DFT results

Within PBE0-D3(BJ) on r2SCAN+rVV10 geometries, the reaction Si-C + HF → Si-F + H-C of one molecule with one Si-C bond in amorphous silicon oxycarbide with 9% C and no H (modelled as Si42C10O64) (at one 1.89 Å bond picked as typical, with the attacked Si bonded to 2 O and 2 C, and the leaving C to 4 Si at angles of 84°, 103° and 112° to the bond) (remark: the same calculation in r2SCAN+rVV10 missed its lab check on reaction energies; the glass is a bond-switching model) is found to have an energy of the product minus that of the free molecule plus the empty glass of -0.25 eV.

Within harmonic transition-state theory on RPBE//rev-vdW-DF2, the bond scission of adsorbed CH2CCH that gives CHCCH* and H* on molybdenum (111) is found to have a log10(k_1/s⁻¹), forward step, T = 200 °C of 6.5, a log10(k_1/s⁻¹), forward step, T = 300 °C of 7.7, a log10(k_1/s⁻¹), forward step, T = 400 °C of 8.5 and a log₁₀(k_−1/s⁻¹), reverse step, per site with θ = 1 for each reacting adsorbate, T = 300 °C of 5.8.

Within r2SCAN on r2SCAN+rVV10 geometries, a surface O atom (bonded to H and Si, and to Hf of the adsorbate; level with the adsorbate-free surface's top heavy atom) beside the adsorbed product of the step Hf-O-H* + Ti(OMe)4 → Hf-O-Ti(OMe)3* + MeOH (earlier: HfCl4 binds at O-H and loses Cl as HCl, then H2O replaces the grafted group's Cl with OH, releasing HCl (three times)) on SiO2(101) (α-cristobalite, single SiOH: 4.9 nm⁻²) (0.61 nm⁻² coverage) (remark: the product may have lower forms) is found to have a Bader effective charge of oxygen in the ground state of -1.46 e and a Bader charge of O with the core hole (hole charge included) of -0.88 e.

Within TASK on r2SCAN geometries, 3C-SiC (space group F-43m) doped with 1.5×10²¹ cm⁻³ Bi occupying 3.12% of the C sites (periodically repeated neutral dopants, lattice constants fixed at the undoped r2SCAN values, no SOC) (remark: not checked against measurements) is found to have a n/N_D of 1.

the Ba-Ir-In compound BaIrIn2 (Cmcm) (r2SCAN-relaxed structure, a < c < b) was studied in PBEsol + Boltzmann transport with a constant mean free path (remark: the same calculation in r2SCAN missed its lab check; a component's sign depends on the scattering that is assumed; so anisotropic that a polycrystal's value can lie far from the mean), where its ordinary R_H (B ∥ a, B → 0, 295 K) equals -1.03 ×10⁻¹⁰ m³/C, its ordinary R_H at 295 K (H ∥ b, low-field limit, negative if electron-like) equals 1.79 ×10⁻¹⁰ m³/C, its ordinary weak-field Hall coefficient at 295 K with the field along the c axis (negative for electron-like carriers) equals 2.98 ×10⁻¹⁰ m³/C and its directional mean of the ordinary Hall coefficient for ω_cτ ≪ 1 at 295 K (R_H < 0 for electrons) equals 1.25 ×10⁻¹⁰ m³/C.

the reaction TiCl* + H* → Ti* + HCl* on Al-terminated Al3Ti(110) was studied in rev-vdW-DF2 (remark: this method missed its lab check; a lower minimum lies just before the saddle), where its transition-state energy relative to the separately adsorbed reactants equals 2.25 eV.

the deprotonation of [Ce(HSO4)(H2O)7]²⁺ in water to give [Ce(SO4)(H2O)7]⁺ and H⁺ (ligand, in any protonation state: sulfate) was studied in LC-ωPBE-D3(BJ)/SMD//B3LYP-D4 with no outer waters and a literature proton hydration energy (remark: the same calculation in ωB97M-V/SMD missed its lab check; the method's mean absolute error on like measurements is 4.1 log units), where its pKa (25 °C) equals -1.9.

Within rev-vdW-DF2, the reaction CH3C(CH2)CH3* → CH3C(CH2)CH2* + H* on Ru/Si-terminated CsCl-type RuSi(110) (remark: this method missed its lab check) is found to have an E_a from the adsorbed reactant of 0.82 eV and an apparent activation barrier, referenced to the gas-phase reactant of -0.01 eV.

Within B2GP-PLYP-D3(BJ)//ωB97X-D3(BJ), Cl-atom loss on electron ionization of gaseous MoFCl5 (products: MoFCl4⁺ + Cl + 2 e⁻) (remark: not checked against measurements) is found to have a thermochemical threshold at 0 K of 10.65 eV.

Within LAK + Boltzmann transport with a constant mean free path, CsCl-type LiTl (cell and coordinates from the r²SCAN meta-GGA) (remark: the same calculation in r2SCAN missed its lab check) is found to have a Hall carrier density at 295 K from the absolute value of the average Hall coefficient of 47.3 ×10²² cm⁻³ and a 295 K Hall mobility per nm of MFP of 0.153 cm² V⁻¹ s⁻¹.

Within harmonic transition-state theory on r2SCAN+rVV10//rev-vdW-DF2, CH2* → CH* + H* on N/Ti-terminated TiN(100) (remark: the same calculation in rev-vdW-DF2 missed its lab check on barriers) is found to have a log10(k_1/s⁻¹), forward step, T = 200 °C of 2.8, a log10(k_1/s⁻¹), forward step, T = 300 °C of 4.6, a log10(k_1/s⁻¹), forward step, T = 400 °C of 5.8 and a log₁₀(k_−1/s⁻¹), reverse step, per site with θ = 1 for each reacting adsorbate, T = 300 °C of 9.0.

Within r2SCAN+rVV10, rock salt AlN with Mg on 4.17% of the cation sites and V on 2.08% of the cation sites (stress-free, one quasi-random Al45Mg2VN48 cell) is found to have an effective coordination number of N of 5.9 and a mean bond distance of N to its bonded neighbours of 2.021 Å.

A surface Ta atom (bonded to 5 N, and to N of the adsorbate; 0.5 Å below the adsorbate-free surface's top heavy atom) beside intact adsorbed pyridine on structurally distorted (100)-oriented cubic TaN with a bare surface (0.65 nm⁻² coverage) was studied in r2SCAN ΔSCF on r2SCAN+rVV10 geometries (remark: its lab check passed, but had no case like this; the thin slab distorts; the surface is metastable, as it has a lower form; the slab is probably too thin, so it may be 0.4 eV off; its calibration, in a metal, may not carry over), where its Ta 4f7/2 core-level binding energy relative to E_F (calibrated against one experimental peak) equals 24.03 eV.

Within PBEsol + harmonic transition-state theory on rescaled r2SCAN geometries and vibrations, S migration by the interstitial mechanism in TiAl (P4/mmm) (in the fastest direction, along [001]) (remark: not checked against measurements; run without spin, though r2SCAN would give the crystal moments; most of the impurity would be trapped at vacancies, so a measured diffusivity would be lower) is found to have a log10 of the diffusion coefficient in m²/s at 100 °C of -31.6, a log10 of the diffusion coefficient in m²/s at 400 °C of -19.9, a log10 of the diffusion coefficient in m²/s at 800 °C of -14.4, an effective activation energy of diffusivity, −k_B d(ln D)/d(1/T), at 400 °C of 1.95 eV and a log₁₀[D₀/(m² s⁻¹)] at 400 °C of -5.3.

Within PBE0-D3(BJ)//ωB97X-D3(BJ), the CoS + S⁺ + 2e⁻ channel in the electron ionization of gas-phase CoS2 (remark: not checked against measurements; a ground state's spin is unsure) is found to have a thermochemical threshold at 0 K of 13.11 eV.

Within a collision-limit estimate on r2SCAN-D4//PBE0-D3(BJ), the gas-phase reaction BH(NMe2)2 → BH(NMe2) + NMe2 (remark: not checked against measurements) is found to have a log10 of the upper limit to the high-pressure-limit rate constant (s⁻¹) at 200 °C of -27.6, a log10 of the upper limit to the high-pressure-limit rate constant (s⁻¹) at 300 °C of -19.3 and a log10 of the upper limit to the high-pressure-limit rate constant (s⁻¹) at 400 °C of -13.5.